gallium aluminum phosphide (GaAl2P3) (C222_1, no. 20) by SCAN -> theoretical VBM–CBM gap 1.9 eV